the gas-phase reaction [GaCl2(OtBu)]2 → 2 GaCl2(OtBu) by a collision-limit estimate on r2SCAN-D4//PBE0-D3(BJ) (remark: not checked against measurements) → log10 of an upper bound on the high-pressure rate constant in s⁻¹ (200 °C) -5.7, log10 of an upper bound on the high-pressure rate constant in s⁻¹ (300 °C) -1.0, log10 of an upper bound on the high-pressure rate constant in s⁻¹ (400 °C) 2.2
a-In–Ga–Zn–O with cation ratio In:Ga:Zn = 1:2:1, Zn atom (neighbours O at 1.89, 1.90, 1.93 and 2.10 Å; nearest metal Ga at 3.06 Å; 4.76 Å from the defect) at an O vacancy (charge +1; the missing O was bonded to 1 In, 1 Ga and 1 Zn; nearest metals In at 1.9 Å, Zn at 2.0 Å, Ga at 2.6 Å, Ga at 3.7 Å and Ga at 3.9 Å) by LAK on r2SCAN geometries (remark: a learned potential made the glass; this form is never the stable one in HSE06) → net s spin on the atom (in its PAW sphere) 0.001 electrons, net p spin on the atom (in its PAW sphere) 0.002 electrons, net d spin on the atom (in its PAW sphere) 0.003 electrons
clean α-Fe₂O₃(011̄2), reaction Fe* + Hacac(g) → Fe(acac)* + H* (on O) at a top Fe atom (originally bonded to 5 O), lateral cell area of 1.35 nm² by r2SCAN+rVV10 (remark: not checked against measurements) → reaction energy of the ligand's uptake -2.18 eV
clean Ru(0001), Cl atom (in BCl2; bonded to B, and to Ru of the surface; one of 2 alike) of the adsorbed product of the step BCl3 → BCl2* + Cl*, adsorbed at an areal density of 0.99/nm² by r2SCAN+rVV10 (remark: the product may have lower forms) → bond length Cl-B 1.89 Å, bond length Cl-Ru (to the surface) 2.49 Å, height above the adsorbate-free surface's top heavy atom 2.5 Å
a-In–Ga–Zn–O with cation ratio In:Ga:Zn = 3:1:2, In atom (bonded to 5 O; to 6 O without the defect; 2.54 Å from the defect) at an O vacancy holding one H (charge +1; as H on metal; the missing O was bonded to 4 In; nearest metals In at 2.1 Å, In at 2.3 Å, In at 2.3 Å, In at 2.5 Å and Ga at 3.5 Å) by HSE06 on r2SCAN geometries (remark: such values missed their lab check, which had only other elements; a learned potential made the glass) → quadrupole coupling C_Q of ¹¹⁵In 243 MHz
a free-standing (100) film of 6 cation layers cut from cubic (fluorite, Fm-3m) CeO2, with 3 H2O taken up on each face per 29 Å² cell by LDA on r2SCAN+rVV10 geometries (remark: not checked against measurements; some molecules are loosely bound and turn easily; sensitive to the arrangement of H) → magnitude of the difference between its faces' vacuum levels 0.29 eV
In_4 supported on single-layer h-BN, most stable configuration found, no reaction with the surface by rev-vdW-DF2 (remark: the same calculation in r2SCAN+rVV10 missed its lab check) → binding energy per atom against isolated adatoms (positive if bound) 1.08 eV, energy to detach one atom as an isolated adatom 1.81 eV, binding energy per atom against free atoms (positive if bound) 1.37 eV, energy to split into adsorbed clusters of 2 and 2 atoms 1.84 eV
alpha-quartz O₂Si, interstitial N atom (Nᵢ), net charge -1 e by DFT (r2SCAN) (remark: such values missed their lab check; the frozen core may make Si's shifts 10 to 20% too large) → initial-state Si 2p binding-energy shift from the perfect crystal (one atom 2.0 Å from the defect's centre) -1.12 eV, initial-state Si 2p binding-energy shift from the perfect crystal (one atom 2.1 Å from the defect's centre) -1.03 eV, initial-state Si 2p binding-energy shift from the perfect crystal (one atom 2.3 Å from the defect's centre) -1.11 eV, initial-state Si 2p binding-energy shift from the perfect crystal (one atom 3.5 Å from the defect's centre) -0.99 eV, initial-state Si 2p binding-energy shift from the perfect crystal (one atom 5.5 Å from the defect's centre) -1.08 eV